First-principles data

a Si vacancy with added 4 H near the interface of SiO2 on the polar faces of 4H-SiC, 0.7 Å into the 4H-SiC from interface 1, the Si face, (0001), of 4H-SiC against SiO2; HISS (remark: one site in one model; the defect moves or rebonds away from this site; includes a wider rearrangement of the stack; a broken-symmetry spin state; its depth differs with its charge; not checked against measurements); E<sub>b</sub> relative to 4 free H atoms (positive if bound), at fixed charge q = +2 10.11 eV